First-principles data

- LaIrAs2 [R-3m], (11-20) surface, 4.1 Å film: GAM theoretical E_gap 0.00 eV
- Cd1 F12 Mg1 Sn2 [I4/mmm]: HSE06 hybrid DFT theoretical E_gap 1.34 eV
- Ag2 As2 Ca1 Li2 [R-3m]: HISS (remark: doubtful) theoretical E_gap 0.25 eV
- Ca3 Pd1 Zn8 [C2/m], (100) surface plane, 4.4 Å thick film: HSE06 hybrid DFT theoretical E_gap 0.00 eV
- ZnAl3 [C2/m], (010) surface, 5.6 Å film: r2SCAN meta-GGA theoretical E_gap 0.00 eV
- Nb1 Ta2 [I4/mmm], (100) surface plane, 6.6 Å thick film: DFT (PBEsol) theoretical E_gap 0.00 eV
- Hf2 O1, thin film exposing the (001) face, thickness ~8 Å, Zr replacing the outermost Hf atoms: HSEsol theoretical E_gap 0.00 eV
- ordered Si0.5Ge0.5 [Cm], (010) surface plane, 7.9 Å thick hydrogen-passivated film: rev-vdW-DF2 theoretical E_gap 1.16 eV; vs measured: Si0.5Ge0.5 (alloy, amorphous): optical gap = 1.45 eV (film, hydrogenated a-Si,Ge:H, about 50 at.% Ge, glow discharge, Tauc plot)
- Ir2 La1 Sc1 Ti1 [I-4m2], (100) surface plane, 6.4 Å thick film: DFT (PBEsol) theoretical E_gap 0.00 eV
- Mo5 Ta1 V4 [P4/mmm], (110) surface plane, 8.7 Å thick film: HSE06 hybrid DFT theoretical E_gap 0.00 eV
- Al5 Mn1 [P-62m]: HSE06 hybrid DFT theoretical E_gap 0.00 eV
- Ge1 Rh2, thin film exposing the (100) face, thickness ~11 Å, Ir replacing the outermost Rh atoms: HSE06 hybrid DFT theoretical E_gap 0.00 eV
- As1 Bi1 Na6 [P-6m2]: optPBE-vdW theoretical E_gap 0.00 eV
- Ga1 Ru2 W1 [P4/mmm], (110) surface plane, 8.4 Å thick film: HSE06 hybrid DFT theoretical E_gap 0.00 eV
- Cd1 Se3 Zn2 [P21/m], two-dimensional crystal, 2-layer slab: r²SCAN+D4 theoretical E_gap 2.14 eV
- wurtzite-stannite Cu2HgSiS4: GW (G0W0@PBE) theoretical E_gap 1.15 eV